RPBE//r²SCAN+rVV10 predicts that the etch step *RuO2F + *F → RuO2F2(g) (the Ru is an adatom, and takes F from the terrace) on Ru(0001) with 4.0×10¹⁴ cm⁻² F adsorbed on the terrace (1.01 nm^2 surface supercell) (remark: not checked against measurements) has an energy of reaction with the products at infinite separation of 3.32 eV.
optB88-vdW//rev-vdW-DF2 predicts that the splitting of surface-bound SiH3Cl into adsorbed SiH3 and one chlorine adatom on the silicon-terminated (112) face of tetragonal MoSi2 precovered with 12.1 oxygen atoms per square nanometer (cell cross-section 1.24 nm^2) (remark: not checked against measurements; the surface itself rearranges; the layer has a lower arrangement that the search missed; may include a further rebuilding of the surface) has an energy of reaction with all species adsorbed separately of 0.13 eV.